Calculated properties

[ωB97M-V/SMD//B3LYP-D4 with no outer waters] aqueous [Ni(CH₄N₂O)(H₂O)₅]²⁺ ion, octahedral, triplet, ligand bound by 1 carbonyl O; ligand, in any protonation state: urea: Ni charge in Knizia's intrinsic atomic orbital scheme = 1.41 e, intrinsic atomic orbital charge on the urea ligand = 0.10 e, mean IAO charge of the aqua ligands = 0.10 e, intrinsic atomic orbital (IAO) charge of the most positive hydrogen = 0.438 e, N_α − N_β on Ni = 1.78
[ωB97M-V/SMD//B3LYP-D4 with no outer waters] aqueous [Ni(NH₂OH)(H₂O)₅]²⁺ ion, octahedral, triplet, ligand bound by 1 amine N, protonated at O on N; ligand, in any protonation state: hydroxylamine: Ni charge in Knizia's intrinsic atomic orbital scheme = 1.39 e, IAO charge on the NH₂OH ligand = 0.16 e, mean IAO charge of the aqua ligands = 0.09 e, intrinsic atomic orbital (IAO) charge of the most positive hydrogen = 0.435 e, N_α − N_β on Ni = 1.76
[ωB97M-V/SMD//B3LYP-D4 with no outer waters] aqueous [Ni(CH₄N₂S)(H₂O)₅]²⁺ ion, octahedral, triplet, ligand bound by 1 S; ligand, in any protonation state: thiourea: Ni charge in Knizia's intrinsic atomic orbital scheme = 1.34 e, intrinsic atomic orbital charge on the thiourea ligand = 0.16 e, mean IAO charge of the aqua ligands = 0.10 e, intrinsic atomic orbital (IAO) charge of the most positive hydrogen = 0.439 e, N_α − N_β on Ni = 1.75
[ωB97M-V/SMD//B3LYP-D4 with no outer waters] aqueous [Ni(C₂H₇NO)(H₂O)₄]²⁺ ion, octahedral, triplet, ligand bound by 1 alcohol OH and 1 amine N, protonated at coordinated alcohol O; ligand, in any protonation state: ethanolamine: Ni charge in Knizia's intrinsic atomic orbital scheme = 1.38 e, intrinsic atomic orbital charge on the ethanolamine ligand = 0.25 e, mean IAO charge of the aqua ligands = 0.09 e, intrinsic atomic orbital (IAO) charge of the most positive hydrogen = 0.435 e, N_α − N_β on Ni = 1.76
[ωB97M-V/SMD//B3LYP-D4 with no outer waters] [Ni(C₄H₄NO₂)(H₂O)₅]⁺ cation in water, octahedral, triplet, ligand bound by 1 amide N; ligand, in any protonation state: succinimidate: Ni charge in Knizia's intrinsic atomic orbital scheme = 1.38 e, intrinsic atomic orbital charge on the succinimidate ligand = -0.64 e, mean IAO charge of the aqua ligands = 0.05 e, intrinsic atomic orbital (IAO) charge of the most positive hydrogen = 0.432 e, N_α − N_β on Ni = 1.77
[ωB97M-V/SMD//B3LYP-D4 with no outer waters] aqueous [Ni(OH)(H₂O)₅]²⁺ ion, octahedral, quartet (remark: a ligand is largely a radical, so the oxidation state is only formal): Ni charge in Knizia's intrinsic atomic orbital scheme = 1.46 e, mean IAO charge of the aqua ligands = 0.10 e, OH ligand charge (IAO) = 0.02 e, intrinsic atomic orbital (IAO) charge of the most positive hydrogen = 0.452 e, N_α − N_β on Ni = 1.83
[ωB97M-V/SMD//B3LYP-D4 with no outer waters] aqueous [NiCl2(H2O)4]⁺, octahedral, doublet (remark: spin-contaminated): Ni charge in Knizia's intrinsic atomic orbital scheme = 1.35 e, mean IAO partial charge on the Cl ligands = -0.37 e, mean IAO charge of the aqua ligands = 0.10 e, intrinsic atomic orbital (IAO) charge of the most positive hydrogen = 0.439 e, N_α − N_β on Ni = 1.75
[ωB97M-V/SMD//B3LYP-D4 with no outer waters] [Ni(H₂PO₂)(H₂O)₅]⁺ cation in water, octahedral, triplet, ligand bound by 1 O; ligand, in any protonation state: hypophosphite: Ni charge in Knizia's intrinsic atomic orbital scheme = 1.40 e, IAO charge on the H₂PO₂ ligand = -0.78 e, mean IAO charge of the aqua ligands = 0.07 e, intrinsic atomic orbital (IAO) charge of the most positive hydrogen = 0.434 e, N_α − N_β on Ni = 1.78
[ωB97M-V/SMD//B3LYP-D4 with no outer waters] aqueous [Ni(C₂O₄)₂(H₂O)₂]²⁻ ion, octahedral, triplet, ligand bound by 4 carboxyl O; ligand, in any protonation state: oxalate: Ni charge in Knizia's intrinsic atomic orbital scheme = 1.37 e, mean intrinsic atomic orbital charge per oxalate ligand = -1.76 e, mean IAO charge of the aqua ligands = 0.08 e, intrinsic atomic orbital (IAO) charge of the most positive hydrogen = 0.429 e, N_α − N_β on Ni = 1.76
[ωB97M-V/SMD//B3LYP-D4 with no outer waters] aqueous [Ni(C2H2N3)(H2O)5]⁺, octahedral, triplet, ligand bound by 1 ring N; ligand, in any protonation state: 1,2,3-triazole: Ni charge in Knizia's intrinsic atomic orbital scheme = 1.38 e, intrinsic atomic orbital charge on the 1,2,3-triazole ligand = -0.73 e, mean IAO charge of the aqua ligands = 0.07 e, intrinsic atomic orbital (IAO) charge of the most positive hydrogen = 0.435 e, N_α − N_β on Ni = 1.76
[ωB97M-V/SMD//B3LYP-D4 with no outer waters] [Ni(C₂H₆NO)(H₂O)₄]⁺ cation in water, octahedral, triplet, ligand bound by 1 alcohol O and 1 amine N; ligand, in any protonation state: ethanolamine: Ni charge in Knizia's intrinsic atomic orbital scheme = 1.35 e, intrinsic atomic orbital charge on the ethanolamine ligand = -0.67 e, mean IAO charge of the aqua ligands = 0.08 e, intrinsic atomic orbital (IAO) charge of the most positive hydrogen = 0.431 e, N_α − N_β on Ni = 1.74
[ωB97M-V/SMD//B3LYP-D4 with no outer waters] [Ni(C₂H₄N₄)(OH)(H₂O)₄]⁺ cation in water, octahedral, triplet, ligand bound by 1 ring N, protonated at ring N; ligand, in any protonation state: 3-amino-1,2,4-triazole: Ni charge in Knizia's intrinsic atomic orbital scheme = 1.37 e, intrinsic atomic orbital charge on the 3-amino-1,2,4-triazole ligand = 0.04 e, mean IAO charge of the aqua ligands = 0.08 e, OH ligand charge (IAO) = -0.73 e, intrinsic atomic orbital (IAO) charge of the most positive hydrogen = 0.430 e, N_α − N_β on Ni = 1.76
[ωB97M-V/SMD//B3LYP-D4 with no outer waters] [Ni(C₅H₁₀NO₂S)(H₂O)₃]⁺ cation in water, octahedral, triplet, ligand bound by 1 amine N, 1 carboxyl O and 1 thioether S; ligand, in any protonation state: L-methioninate: Ni charge in Knizia's intrinsic atomic orbital scheme = 1.31 e, intrinsic atomic orbital charge on the L-methioninate ligand = -0.56 e, mean IAO charge of the aqua ligands = 0.09 e, intrinsic atomic orbital (IAO) charge of the most positive hydrogen = 0.433 e, N_α − N_β on Ni = 1.72
[ωB97M-V/SMD//B3LYP-D4 with no outer waters] [Ni(SO₄)(H₂O)₅] in aqueous solution, octahedral, triplet, ligand bound by 1 sulfuryl O; ligand, in any protonation state: sulfate: Ni charge in Knizia's intrinsic atomic orbital scheme = 1.40 e, IAO charge on the SO₄ ligand = -1.69 e, mean IAO charge of the aqua ligands = 0.06 e, intrinsic atomic orbital (IAO) charge of the most positive hydrogen = 0.434 e, N_α − N_β on Ni = 1.78
[ωB97M-V/SMD//B3LYP-D4 with no outer waters] aqueous [Ni(NH3)6]²⁺, octahedral, triplet: Ni charge in Knizia's intrinsic atomic orbital scheme = 1.31 e, mean IAO charge per ammine ligand = 0.12 e, intrinsic atomic orbital (IAO) charge of the most positive hydrogen = 0.324 e, N_α − N_β on Ni = 1.71
[ωB97M-V/SMD//B3LYP-D4 with no outer waters] [Ni(NO₃)₃(H₂O)₃]⁻(aq), octahedral, triplet, ligand bound by 3 O; ligand, in any protonation state: nitrate: Ni charge in Knizia's intrinsic atomic orbital scheme = 1.39 e, IAO fragment charge averaged over the NO₃ ligands = -0.84 e, mean IAO charge of the aqua ligands = 0.04 e, intrinsic atomic orbital (IAO) charge of the most positive hydrogen = 0.429 e, N_α − N_β on Ni = 1.77
[ωB97M-V/SMD//B3LYP-D4 with no outer waters] [Ni(OH)(H₂O)₅]⁺ cation in water, octahedral, triplet: Ni charge in Knizia's intrinsic atomic orbital scheme = 1.39 e, OH ligand charge (IAO) = -0.80 e, mean IAO charge of the aqua ligands = 0.08 e, intrinsic atomic orbital (IAO) charge of the most positive hydrogen = 0.432 e, N_α − N_β on Ni = 1.77
[ωB97M-V/SMD//B3LYP-D4 with no outer waters] [Ni(C₂O₄)(OH)(H₂O)₃]⁻(aq), octahedral, triplet, ligand bound by 2 carboxyl O; ligand, in any protonation state: oxalate: Ni charge in Knizia's intrinsic atomic orbital scheme = 1.38 e, intrinsic atomic orbital charge on the oxalate ligand = -1.78 e, mean IAO charge of the aqua ligands = 0.07 e, OH ligand charge (IAO) = -0.82 e, intrinsic atomic orbital (IAO) charge of the most positive hydrogen = 0.429 e, N_α − N_β on Ni = 1.77